- amorphous SiO2 with 4.1 F per nm², etch step (*O)2SiF2 + F(g) → (*O)SiF3 + *O• (F• breaking the Si-O back bond, from the Si side; once the site has reacted with 1 HF), at a site where one Si atom starts bonded to F at 1.56, F at 1.57, O at 1.60, O at 1.60 Å, 1.45 nm² cell: ωB97M-V//r2SCAN+rVV10 (remark: not checked against measurements; one patch of a glass that a learned potential made; one site of one small amorphous model; the surface is metastable, as it has a lower form) reactant adsorption energy before reaction (negative means binding) -0.10 eV, reaction energy relative to the separated reactants -0.89 eV
- F-terminated Si(110) with one F per top-layer Si atom, etch step (*Si)SiF3 + Br(g) → *Si• + SiBrF3(g) (Br• breaking the last Si-Si back bond; once the site has reacted with 2 F2), in-plane supercell area: 1.25 nm2: r2SCAN+rVV10 (remark: not checked against measurements; without the halogen atom's spin-orbit coupling) reactant adsorption energy before reaction (negative means binding) -0.16 eV, ΔE$_{rxn}$ (separated reactants → separated products) -2.61 eV, energy of the adsorbed products relative to the separated reactants, before desorption -3.00 eV